Computed values

We ran optB86b-vdW on ZrSiS (P4/nmm) and found that its elastic constant C33 is 222 GPa, its elastic constant C44 is 88.2 GPa and its elastic constant C66 is 131 GPa.
We ran DFT (PBE) on β-PbF2 and found that its elastic constant C33 is 102 GPa, its elastic constant C44 is 20.1 GPa and its elastic constant C66 is 20.1 GPa. Measurements on PbF2 (Fm-3m) find a C44 of 24.54 GPa (cubic, single crystal, 300 K).
When bixbyite In2O3 (Ia-3) is calculated with BLYP, the elastic constant C33 is 210 GPa, the elastic constant C44 is 53.2 GPa and the elastic constant C66 is 53.2 GPa.
We ran vdW-DF2 on CsCl-type TlBr (Pm-3m) and found that its elastic constant C33 is 36.1 GPa, its elastic constant C44 is 5.5 GPa and its elastic constant C66 is 5.5 GPa. In the lab, it shows a C44 of 7.56 GPa (cubic, single crystal, 293 K).
When rock salt BaO is calculated with PBE0, the elastic constant C33 is 127 GPa, the elastic constant C44 is 37.2 GPa and the elastic constant C66 is 37.2 GPa. As measured, BaO (Fm-3m) has a C44 of 33.68 GPa (rock salt, 298 K).
When wurtzite CuH is calculated with OFR2, the elastic constant C33 is 169 GPa, the elastic constant C44 is 36.2 GPa and the elastic constant C66 is 34.9 GPa.
We ran r2SCAN+D3 on rock salt YbSe (Fm-3m) and found that its elastic constant C33 is 160 GPa, its elastic constant C44 is 33.0 GPa and its elastic constant C66 is 33.0 GPa.
We ran rVV10 on B1 RbF and found that its elastic constant C33 is 70.3 GPa, its elastic constant C44 is 9.7 GPa and its elastic constant C66 is 9.7 GPa. As measured, RbF (Fm-3m) has a C44 of 9.1 GPa (rock salt, single crystal).